Simulation summary

Task: estimate the the study of doping limits (r2SCAN+rVV10, against HSE06's band edges) result for LiCaBi (space group Pnma).
Answer: n-type doping limit below the CBM -0.237 eV and p-type Fermi-level pinning energy above the valence-band maximum -1.11 eV